At the r2SCAN+SOC level, AuCuGa2Te3Se in Cm shows an E_form of -0.3 eV/atom.
According to r2SCAN, tetragonal Ge4N4PtZn in P4_2/mcm has an E_form of 0.9 eV/atom.
At the optB86b-vdW level, monoclinic PbSeSnTe in C2 shows an E_form of -0.4 eV/atom.
According to r2SCAN, orthorhombic AsSeTa in Pbcm has an E_form of -0.5 eV/atom.
At the r2SCAN+rVV10 level, orthorhombic Ag2CdSe2SnTe2 in Fmm2 shows an E_form of -0.3 eV/atom.
According to MACE-MPA-0 (machine-learned potential), orthorhombic BaLa in Cmmm (remark: doubtful: it relaxed to a cell whose proportions differ from the given one's by over 8%) has an E_form of 0.2 eV/atom.
At the PET-OMat-S (machine-learned potential) level, tetragonal Ag8Ni in I4/mmm shows an E_form of 0.1 eV/atom.
According to r2SCAN, rhombohedral CdHg2Te5Zn2 in R3m has an E_form of -0.4 eV/atom.
At the HSE06 level, rhombohedral F2La2OSe in R-3m shows an E_form of -3.6 eV/atom.
At the r2SCAN level, tetragonal GeMgV in P4/nmm shows an E_form of -0.3 eV/atom.
According to PBEsol, tetragonal As2Ru2Sr in I4/mmm has an E_form of -0.7 eV/atom.
At the LDA level, Sc2GeSb2Te7 in P-3m1 shows an E_form of -0.5 eV/atom.
According to PET-OMAD-S (machine-learned potential), orthorhombic Cu6In3Nb2Ta in Cmmm has an E_form of 0.1 eV/atom.
At the BEEF-vdW level, tetragonal KP2Pd2 in I4/mmm shows an E_form of -0.4 eV/atom.
According to r2SCAN, cubic KLi2Sb in Fm-3m has an E_form of -0.6 eV/atom.
According to HSE06, tetragonal Ag2InLa3 in P4/mmm (remark: doubtful: it includes the strain energy of another functional's geometry) has an E_form of -0.4 eV/atom.